formula & space group & system & theory & remark & result \\
\hline
Sr2HfZrO6 & P4/mbm & +1.2% biaxial strain in the (001) plane & PBE & - & perpendicular strain ε$_{⊥}$ along the (001) normal -0.594 % \\
SrPbTi$_{2}$O$_{6}$ & P4/mmm, tetragonal & - & RPBE & doubtful & electron effective mass 0.66 m_0 \\
Cd$_{3}$S$_{2}$Se & P3m1, trigonal & (0001) biaxial strain, ε = +1.5% & PBE & - & volume per atom 27.5 A^3/atom \\
paraelectric lithium metaniobate & R-3c, rhombohedral & (0001) biaxial strain, ε = -4.5% & PBEsol & - & E$_{strained}$ − E$_{unstrained}$ 43.79 meV atom⁻¹; average in-plane normal stress (+ tensile, − compressive) -15.32 GPa \\